Simulation summary

Compound & Symmetry & System & Functional & Remark & Result & experiment \\
\hline
W2Mo5 & I4/mmm & (001) surface, 11.0 Å film & PBEsol & - & surface formation energy 3.6 J m⁻² & - \\
Pt₃Sc₂Mg₂ & R3̄m, No. 166 & - & SevenNet-0 (machine-learned potential) & - & single-crystal elastic constant C44 24.55 GPa; isotropic Poisson ratio (VRH) 0.374; vL (polycrystal) 3.794 km/s; polycrystalline transverse sound velocity 1.702 km/s; Debye characteristic temperature from elastic data 213.6 K & - \\
wurtz-stannite ZnCu₂SiS₄ & - & point defect Pd_Zn, substitution level 1/4 & HISS & - & calculated largest gap near EF 2.113 eV; calculated occupied-unoccupied gap 0.913 eV & undoped ZnCu2SiS4 (orthorhombic, wurtzite-derived, Pmn21): band gap 3.25 eV \\
YAuCuIn & - & (110) film, about 10 Å thick, with Ag for the outermost Au & PBEsol & - & E_vac − EF 3.9 eV & - \\
Al₂Ga₂BP₅ & Cm, No. 8 & - & LDA & - & formation energy -0.4 eV per atom & - \\
InGa7As3Sb5 & Pm & - & mBEEF & - & calculated occupied-unoccupied gap 0.000 eV & - \\
ordered Pd₂ZnSn₀.₅Ge₀.₅ & P4/mmm, No. 123 & neutral point defect V_Zn (8-fold site), supercell size: 32 atoms, reference: pure elements & vdW-DF2 & doubtful: it includes the strain energy of another functional's geometry & E_f -0.4 eV & - \\
ScIrSn & P-62m & (10-10) surface, 19.5 Å film & HSE06 & - & calculated VBM–CBM gap 0.0 eV & - \\
GaSc₃O(110) slab & Cmcm, No. 63 & 12.7 Å thick film & HSE06 & - & E_vac − EF 3.1 eV & - \\
AlFeRuTa(110) slab & F4̄3m, No. 216 & 8.5 Å thick film & r²SCAN & - & highest spin moment of any atom 2.475 μ_B & - \\
ZnKP & P6̄m2, No. 187 & - & LDA & doubtful: it includes the strain energy of another functional's geometry & formation energy -0.5 eV per atom & - \\
IrAl3 & Pnma & (010) surface, 11.5 Å film & HSE06 & - & calculated VBM–CBM gap 0.0 eV & - \\